Computed values

NaMn<sub>3</sub>Te<sub>6</sub> in P-3m1, #164; r2SCAN+DMFT at 600 K with a fixed double counting; percentage of magnetic-ion-derived states at the poorer edge of the DMFT gap E<sub>g</sub>, reported as 0 if E<sub>g</sub> is zero or set by a wide band: 0.00 %
C<sub>20</sub>H<sub>4</sub>B<sub>2</sub>F<sub>10</sub> (01-2) in P-1, #2; r2SCAN+rVV10; γ<sub>surf</sub>: 0.14 J/m^2
trititanium aluminide (10-10) in P6<sub>3</sub>/mmc, #194; r²SCAN; γ<sub>surf</sub>: 2.21 J/m^2
Cs<sub>2</sub>VF<sub>5</sub> in Pnma, #62; r2SCANh; computed smallest direct gap: 2.68 eV; ρ: 4.60 g/cm^3; energy relative to competing phases: 6 meV atom⁻¹